Calculated properties

GaTiSbO6 (space group P42nm); r2SCAN; ordinary refractive index 2.167; n_c 2.315
monoclinic cadmium zinc selenide (CdZnSe2) (space group Cm); r2SCAN; refractive index n for polarisation along θ = 86° from z, φ = 0° from x 2.544; n (E ∥ b) 2.545; refractive index n for polarisation along θ = 4° from z, φ = 180° from x 2.562
rhombohedral KBBF (space group R32); r2SCAN; ordinary refractive index 1.491; n_c 1.411 [experiment: refractive index = 1.472 (single crystal, at 589.3 nm, in the basal plane, oil immersion), refractive index = 1.401 (single crystal, at 589.3 nm, along c)]
Ba4OBr6 (space group P63mc); r2SCAN; ordinary refractive index 1.818; n_c 1.825
monoclinic Ag4 Cd1 S7 Si2 (space group Cc); r2SCAN; n (E ∥ b) 2.405; refractive index n for polarisation along θ = 58° from z, φ = 180° from x 2.424; refractive index n for polarisation along θ = 32° from z, φ = 0° from x 2.491
MgCdSe2 (space group Cm); r²SCAN and r²SCAN+rVV10; refractive index n for polarisation along θ = 37° from z, φ = 180° from x 2.255; n (E ∥ b) 2.264; refractive index n for polarisation along θ = 53° from z, φ = 0° from x 2.283
orthorhombic potassium hydrogen cyanamide (space group P2_12_12_1); r²SCAN and r²SCAN+rVV10; refractive index for light polarized along the a axis 1.602; n (E ∥ b) 1.586; n_c 1.590
orthorhombic Ge2 N2 O1 (space group Cmc2_1); r2SCAN; refractive index for light polarized along the a axis 1.897; n (E ∥ b) 1.966; n_c 2.010 [experiment: Ge2 N2 O1 (phase not stated): refractive index = 1.8 (film, GeO2 layer nitrided by long ammonia anneal)]
CaBiO3 (space group R3); r2SCAN; ordinary refractive index 2.167; n_c 2.180
orthorhombic lanthanum gallium oxide (La3GaO6) (space group Cmc2_1); r2SCAN; refractive index for light polarized along the a axis 2.001; n (E ∥ b) 1.996; n_c 2.020
monoclinic F2 O2 Se2 (space group C2); r²SCAN and r²SCAN+rVV10; refractive index n for polarisation along θ = 8° from z, φ = 180° from x 1.838; n (E ∥ b) 1.893; refractive index n for polarisation along θ = 82° from z, φ = 0° from x 2.280
monoclinic Ca1 Ge1 Te2 (space group Pm); r2SCAN; refractive index n for polarisation along θ = 12° from z, φ = 180° from x 3.167; refractive index n for polarisation along θ = 78° from z, φ = 0° from x 3.479; n (E ∥ b) 3.975